DFT results

Within r²SCAN, a nearest-neighbor Va_S–Hᵢ pair in 2H-MoS₂ (2H stacking, cell parameters taken from experiment, defect charge +1) (remark: such values missed their lab check, which had only other elements) is found to have a Mo 3d core-electron binding energy shift ΔCEBE referenced to defect-free bulk (initial-state model, mean of 3 atoms at a distance of 2.2 Å from the defect centre) of 0.61 eV, an initial-state shift in S 2p core-electron binding energy (ΔCEBE) from its perfect-crystal value, for a single atom 2.9 Å from the defect center of 0.41 eV, a S 2p core-electron binding energy shift ΔCEBE referenced to defect-free bulk (initial-state model, mean of 6 atoms at a distance of 3.1 Å from the defect centre) of 0.44 eV, a S 2p core-electron binding energy shift ΔCEBE referenced to defect-free bulk (initial-state model, mean of 3 atoms at a distance of 3.8 Å from the defect centre) of 0.15 eV, a Mo 3d core-electron binding energy shift ΔCEBE referenced to defect-free bulk (initial-state model, mean of 2 atoms at a distance of 3.8 Å from the defect centre) of 0.42 eV and a S 2p core-electron binding energy shift ΔCEBE referenced to defect-free bulk (initial-state model, mean of 5 atoms at a distance of 4.2 Å from the defect centre) of 0.51 eV.